DFT results

MgZnSe2 (space group No. 156) by HSE06+SOC => theoretical band gap 2.48 eV
Nb8CN7 (space group No. 12) by LDA (remark: doubtful: it includes the strain energy of another functional's geometry) => formation energy -1.44 eV/atom
InAlS3 (space group No. 148) by PBE (remark: doubtful: it includes the strain energy of another functional's geometry) => formation energy -0.76 eV/atom
InGaSb2 (space group No. 156) by r2SCAN => volume 32.0 Å³/atom
Mn6ZnGeC2 (space group No. 123), +1% axial strain in the [001] direction by PBE => density of states within about 0.2 eV of the Fermi level 0.731 states/eV per atom, spin polarisation near the Fermi level -38.68 %, largest spin moment on one atom 1.601 μB
yttrium orthoaluminate (space group No. 74), (001) biaxial strain, ε = +2% by HSE06@PBE => theoretical smallest direct gap 6.378 eV
EuGeN2 (space group No. 156), lattice fixed to that of EuSiN2 by PBEsol => magnetic moment 1.72 μB/atom
GaSb (space group P4/mmm) by PBE => density of states within about 0.2 eV of the Fermi level 0.474 states/eV per atom, mean Fermi velocity 10.18 10⁵ m/s